Simulation summary

| Crystal | System | Functional | Remark | Total energy relative to AbbA BaaB stacking [meV per unit cell] | Vertical separation between the closest atomic planes of neighboring layers [Å] |
|---|---|---|---|---|---|
| bilayer of GaSe-type In2SSe (S-In-In-Se from the bottom) midway between AbbA BaaB and AbbA CbbC stacking | sites lettered from the bottom, anions in capitals | rev-vdW-DF2 | not checked against measurements; sensitive to the choice of valence shells | 15.78 | 3.115 |
| antiparallel bilayer of GaSe-type AlSe on GaSe in AbbA AccA stacking | sites lettered from the bottom, anions in capitals, strained to a common lattice | optB86b-vdW | not checked against measurements; sensitive to the choice of valence shells | 65.79 | 3.855 |